Computed values

1. amorphous Al2O3 with 7.2 OH/nm², bis(cyclopentadienyl)ruthenium adsorbed, surface cell area 1.11 nm²: HSE06-D3(BJ)//r2SCAN+rVV10 (remark: not checked against measurements; one patch of a glass that a learned potential made; the slab has a lower form) molecular adsorption energy (negative if bound) -0.99 eV
2. clean Ru(0001), tetrakis(dimethylamido)hafnium adsorbed on a full inhibitor layer of CF3COOH (bound by CF3COOH → C2O2F3* + ½ H2; 6.3 per nm²), surface cell area 1.57 nm²: optB88-vdW//r2SCAN+rVV10 (remark: not checked against measurements; the adsorbed precursor is ionized, so this holds only at about one per cell) molecular adsorption energy (negative if bound) -1.18 eV
3. amorphous Si3N4 with 4.3 NH2 and 4.3 NH per 100 Å² of surface, TiBr4 adsorbed, surface cell area 1.16 nm²: rev-vdW-DF2//r2SCAN+rVV10 (remark: not checked against measurements; includes a surface proton's move; one patch of a glass that a learned potential made; the slab has a lower form) molecular adsorption energy (negative if bound) -1.56 eV
4. clean W(110), methoxo(methyl)bis(methylcyclopentadienyl)hafnium adsorbed, surface cell area 1.13 nm²: r2SCAN+rVV10 (remark: crowded by its periodic images; the adsorbed molecule has a nearly broken bond) molecular adsorption energy (negative if bound) -3.11 eV
5. amorphous HfO2 with 6.7 OH/nm², trichloro(cyclopentadienyl)hafnium adsorbed on a full inhibitor layer of (dimethylamino)trimethylsilane (bound by SiMe3(NMe2) + H* → SiC3H9* + C2H7N; 2.5 per nm²), less one molecule per cell,, surface cell area 1.19 nm²: r2SCAN+rVV10 (remark: not checked against measurements; includes a rearrangement of the surface; one patch of a glass that a learned potential made) molecular adsorption energy (negative if bound) -1.28 eV
6. amorphous SiO2 with 4.1 OH/nm², tris(dimethylamino)(methyl)silane adsorbed, surface cell area 1.45 nm²: rev-vdW-DF2//r2SCAN+rVV10 (remark: not checked against measurements; one patch of a glass that a learned potential made; the slab has a lower form) molecular adsorption energy (negative if bound) -1.18 eV
7. pristine TiN(100), bis(ethylcyclopentadienyl)ruthenium adsorbed on a full inhibitor layer of aniline (bound by aniline → C6H6N* + ½ H2; 4.5 per nm²), surface cell area 1.78 nm²: r2SCAN+rVV10 (remark: not checked against measurements) molecular adsorption energy (negative if bound) -0.59 eV
8. bare Mo(110), H2O adsorbed on a full inhibitor layer of butanal (bound by butanal → C4H7O* + ½ H2; 5.9 per nm²), 1.54 nm² cell: RPBE//r2SCAN+rVV10 (remark: r2SCAN+rVV10 missed its lab check on layers' densities and losses; the reference surface relaxed to a lower form) molecular adsorption energy (negative if bound) 0.54 eV
9. clean Cu(111), tricarbonyl(trimethylenemethane)ruthenium adsorbed on a full inhibitor layer of ethanol (bound by EtOH → C2H5O* + ½ H2; 4.7 per nm²), surface cell area 1.48 nm²: optB88-vdW//r2SCAN+rVV10 (remark: not checked against measurements) molecular adsorption energy (negative if bound) -0.49 eV
10. Si(100) (2×1) reconstructed surface with every dimer atom capped by one Cl, GeCl4 adsorbed, surface cell area 1.18 nm²: r2SCAN+rVV10 (remark: not checked against measurements) molecular adsorption energy (negative if bound) -0.30 eV